First-principles data

Task: estimate the HSE result for CuAg3Cd2Ge2Te8 in C2, #5.
Answer: theoretical VBM–CBM gap 0.54 eV

Task: estimate the DFT-LDA result for the (010) face of Ca6AgGa5 in Cmmm, #65 (thickness t = 23.0 Å).
Answer: theoretical VBM–CBM gap 0.00 eV

Q: What does HSE give for the (11-20) face of ZrGe2O6 in P-31m, #162 (thickness t = 9.8 Å)?
A: The theoretical VBM–CBM gap is 5.42 eV.

Q: What does HSE give for AuSb in R-3m, #166?
A: The theoretical VBM–CBM gap is 0.00 eV.

Q: What does HSE give for the (110) surface of AgCu9 in P4/m (12.2 Å film)?
A: The theoretical VBM–CBM gap is 0.00 eV.

Task: estimate the DFT-LDA result for Ta4MnSi in P4/mcc, #124.
Answer: theoretical VBM–CBM gap 0.00 eV

Task: estimate the HISS result for the (100) surface of Na2SrCoO4 in I-4 (5.7 Å film).
Answer: theoretical VBM–CBM gap 3.21 eV

Task: estimate the HSEsol result for the (11-20) face of Au2In2SnBi in R3m, #160 (thickness t = 4.6 Å).
Answer: theoretical VBM–CBM gap 0.00 eV

Task: estimate the r²SCAN result for the (110) surface of RuPt4Pd in P4/mmm (7.7 Å film).
Answer: theoretical VBM–CBM gap 0.00 eV

Task: estimate the r2SCAN+rVV10 result for a sheet of BiSb2GaTe6 in P1, #1 (1L).
Answer: theoretical VBM–CBM gap 0.78 eV

Q: What does HISS give for Zr2GaC in R-3m, #166?
A: The theoretical VBM–CBM gap is 0.00 eV.

Task: estimate the GGA-PBEsol result for the (110) face of FeCo2Pt5Ni2 in P2/m, #10 (thickness t = 4.6 Å).
Answer: theoretical VBM–CBM gap 0.00 eV

Q: What does PBEsol+DMFT give for Ta2NiPtSi2 in P-4m2, #115?
A: The theoretical VBM–CBM gap is 0.00 eV.

Task: estimate the GGA-PBEsol result for ZrCuAl in P-62m, #189.
Answer: theoretical VBM–CBM gap 0.00 eV

Task: estimate the HSE result for the (010) face of TaMo in C2/m, #12 (thickness t = 6.8 Å).
Answer: theoretical VBM–CBM gap 0.00 eV

Task: estimate the GGA-PBEsol result for the (10-10) face of Y6MnAs2 in P-62m, #189 (thickness t = 20.2 Å).
Answer: theoretical VBM–CBM gap 0.00 eV

Q: What does HSE give for the (100) face of La3PtTe2 in I4/mmm, #139 (thickness t = 4.5 Å)?
A: The theoretical VBM–CBM gap is 0.00 eV.

Task: estimate the HISS result for the (010) surface of K2Sn3Te5 in C2/m (9.0 Å film).
Answer: theoretical VBM–CBM gap 0.60 eV

Q: What does HSE give for Ga4SeS3Te2 in Cm, #8?
A: The theoretical VBM–CBM gap is 2.93 eV.

Task: estimate the HSE result for the (100) face of Mg2PtPd3 in Cmmm, #65 (thickness t = 4.0 Å).
Answer: theoretical VBM–CBM gap 0.00 eV

Q: What does HISS give for the (110) face of LaTeO4F in C2/m, #12 (thickness t = 11.8 Å)?
A: The theoretical VBM–CBM gap is 6.17 eV.

Task: estimate the optB88-vdW result for the (001) face of Au3Ag2Zn2 in C2/m, #12 (thickness t = 6.3 Å).
Answer: theoretical VBM–CBM gap 0.00 eV

Task: estimate the AM05 result for the (010) surface of BaCuBiSe3 in P21/m (4.2 Å film).
Answer: theoretical VBM–CBM gap 1.55 eV

Q: What does HSE give for the (0001) face of rhombohedral neodymium oxyfluoride in R-3m, #166 (thickness t = 6.5 Å)?
A: The theoretical VBM–CBM gap is 5.13 eV.